DFT results

We ran DFT-r2SCAN on Ti in the Σ = 5 (210) symmetric tilt boundary of fcc Rh, tilt axis [001] (with 1.24 solute atoms per square nanometre) (remark: this method missed its lab check) and found that its ΔE_seg of the lowest-energy segregation site vs. the most stable bulk Rh site (negative = favourable) is -0.07 eV.